VNi3Se4 [P-43m]; DFT (r2SCAN); average DOS within approximately ±0.4 eV of the Fermi level 0.863 states/eV per atom
Ag₂ZnGeTe₄ [I4̄2m, #121], Br(Te) center, 1 in every 16 substituted; DFT (LDA); average DOS within approximately ±0.4 eV of the Fermi level 0.315 states/eV per atom
U3O8 [P-31m]; DFT (r2SCAN) (remark: doubtful); average DOS within approximately ±0.4 eV of the Fermi level 0.477 states/eV per atom; DOS spin polarization near EF 89.31 %
HfZrRuSi₂ [C2/m, #12]; TPSS; average DOS within approximately ±0.4 eV of the Fermi level 0.496 states/eV per atom
Ti₃Cu₄Si₂ [P6̄2m, #189], Ti(Cu)⁰ center (12-fold site), 27-atom simulation cell; vdW-DF-cx; average DOS within approximately ±0.4 eV of the Fermi level 0.620 states/eV per atom
MgCo₂AsP [Fmm2, #42]; DFT (r2SCAN); average DOS within approximately ±0.4 eV of the Fermi level 0.596 states/eV per atom; Voigt–Reuss–Hill shear modulus 52.75 GPa; Hill-averaged Young's modulus 140.8 GPa; ΔE_mix vs. I4/mmm MgCo₂P₂ and I4/mmm MgCo₂As₂ 26.00 meV per atom; Poisson's ratio (Hill) 0.334; longitudinal wave velocity of the polycrystalline aggregate 5.916 km s⁻¹
orthorhombic tungsten diphosphide, Cd(W) center, 1 in every 12 substituted; HSE12; average DOS within approximately ±0.4 eV of the Fermi level 0.125 states/eV per atom
cubic perovskite strontium ferrate(IV), V(Sr)⁰ center, 35-atom simulation cell; hybrid DFT (HSE06); average DOS within approximately ±0.4 eV of the Fermi level 0.107 states/eV per atom; DOS spin polarization near EF 49.00 %; total spin moment per cell 26 μ_B; maximum site-projected spin moment 3.595 μ_B
Ta₂WMo₅N₈ [P3m1, #156]; MS0; average DOS within approximately ±0.4 eV of the Fermi level 0.342 states/eV per atom
A15 Nb₃Bi; DFT-PBEsol; average DOS within approximately ±0.4 eV of the Fermi level 0.659 states/eV per atom
WC-type hafnium monosulfide, Cl(S) center, 1 in every 18 substituted; DFT (r2SCAN); average DOS within approximately ±0.4 eV of the Fermi level 0.240 states/eV per atom
YbGdCu4 [I-4m2]; DFT-PBEsol (remark: 4f moments left out); average DOS within approximately ±0.4 eV of the Fermi level 0.888 states/eV per atom; DOS spin polarization near EF -25.13 %; maximum site-projected spin moment 6.817 μ_B
Y₂IrPdC [P4/mmm, #123]; SCAN; average DOS within approximately ±0.4 eV of the Fermi level 0.388 states/eV per atom
Ti₂AlC [R3m, #160], Zr(Ti) center (site 1 of 2), 1 in every 14 substituted; r2SCAN+D3(BJ)-ATM; average DOS within approximately ±0.4 eV of the Fermi level 0.406 states/eV per atom
eta-Ti₃Cu₃O, In(Cu) center (12-fold site), 1 in every 12 substituted; HSE03 (remark: doubtful: the average over energy may be far from the value at the Fermi level itself, and can even change the other way); average DOS within approximately ±0.4 eV of the Fermi level 0.654 states/eV per atom
Ti4GaGeN2 [P-6m2], Sn substituting for Ga, 1 in 4; rev-vdW-DF2; average DOS within approximately ±0.4 eV of the Fermi level 0.523 states/eV per atom
ScAgGe [P6̄m2, #187], Al(Ge) center, 1 in every 12 substituted; r2SCAN+SOC; average DOS within approximately ±0.4 eV of the Fermi level 0.265 states/eV per atom
ZrCu6Ga6 [C2/m], neutral Ga-on-Cu antisite (site 1 of 2), 26-atom cell; BEEF-vdW; average DOS within approximately ±0.4 eV of the Fermi level 0.245 states/eV per atom
Hf₄FePt [P4/mcc, #124]; DFT-PBEsol; average DOS within approximately ±0.4 eV of the Fermi level 1.071 states/eV per atom; Voigt–Reuss–Hill shear modulus 40.74 GPa; Hill-averaged Young's modulus 111.9 GPa; elastic stiffness constant C11 207.4 GPa; elastic stiffness constant C12 168.5 GPa; elastic stiffness constant C13 86.23 GPa
Ni₃Sn₄ [R3̄m, #166], V(Sn)⁰ center (10-fold site), 28-atom simulation cell; rev-vdW-DF2; average DOS within approximately ±0.4 eV of the Fermi level 0.461 states/eV per atom
MgZr12Al3 [P4/mmm]; DFT-PBEsol; average DOS within approximately ±0.4 eV of the Fermi level 0.882 states/eV per atom
WCr₄Al [F4̄3m, #216], Sb(Cr) center, 1 in every 16 substituted; DFT (LDA); average DOS within approximately ±0.4 eV of the Fermi level 0.707 states/eV per atom
2H-NbS2 [P63/mmc], Ce substituting for Nb, 25% Ce; DFT-PBEsol; average DOS within approximately ±0.4 eV of the Fermi level 0.678 states/eV per atom
Ca₃ZnN [Pm3̄m, #221]; r2SCAN+D3(BJ)-ATM; average DOS within approximately ±0.4 eV of the Fermi level 0.571 states/eV per atom
RuSn₂ [I4/mcm, #140], Mn(Ru) center, 1 in every 8 substituted; HSE12s; average DOS within approximately ±0.4 eV of the Fermi level 0.287 states/eV per atom; DOS spin polarization near EF -1.34 %; total spin moment per cell 6.973 μ_B; maximum site-projected spin moment 4.472 μ_B
ScRhNiZn [F4̄3m, #216], Co(Ni) center, 1 in every 8 substituted; DFT-PBEsol (remark: doubtful); average DOS within approximately ±0.4 eV of the Fermi level 0.365 states/eV per atom
La₂Ni₃AgSi₄ [P4̄m2, #115], Agᵢ⁰ center, 30-atom simulation cell; HSE03; average DOS within approximately ±0.4 eV of the Fermi level 0.342 states/eV per atom
HfNbMo₂N₄ [P3m1, #156], Ta(Nb) center, 1 in every 4 substituted; DFT (r2SCAN); average DOS within approximately ±0.4 eV of the Fermi level 0.489 states/eV per atom
Ti2WPd3Ge3 [Amm2]; DFT-PBEsol; average DOS within approximately ±0.4 eV of the Fermi level 0.744 states/eV per atom
IrCo₂Al₄ [Cmmm, #65]; DFT (LDA); average DOS within approximately ±0.4 eV of the Fermi level 0.467 states/eV per atom
Cu₃AsTe₄ [Pmn2₁, #31], Pb(As) center, 1 in every 4 substituted; r2SCAN+SOC; average DOS within approximately ±0.4 eV of the Fermi level 0.398 states/eV per atom
L12 Pt3Sn [Pm-3m]; r2SCAN+rVV10+SOC; average DOS within approximately ±0.4 eV of the Fermi level 0.318 states/eV per atom